crystal; space group; system; method; calculated bandgap energy [eV]; experiment
wurtzite SiGe; -; external pressure of 3 GPa; DFT-r2SCAN; 0.61; Si0.5Ge0.5 (alloy, amorphous): optical gap = 1.43 eV (film, hydrogenated a-Si,Ge:H, about 50 at.% Ge, magnetron sputtered, Tauc plot)
tetragonal RbCl2; I4/mmm, no. 139; with the lattice vectors of CsCl2; RS-DDH+SOC; 5.30; -
orthorhombic TiGeO4; Cmmm, no. 65; -; DFT-PBEsol; 1.21; -
rhombohedral CdPbS2; R-3m, no. 166; -; evGW@r2SCAN; 1.59; -